When N on O's site in Sr4Zr3TiO12 (space group P-1) (site 2i at 0.24 0.73 0.53) is calculated with r2SCAN with HSE06 band edges, the emission width at 300 K (electron capture at charge 0) is 0.71 eV.
We ran r2SCAN on a learned potential's paths on In migration by the vacancy mechanism in wurtzite InN (space group P63mc) (charge: 3, path: the easiest) and found that its migration barrier is 1.61 eV.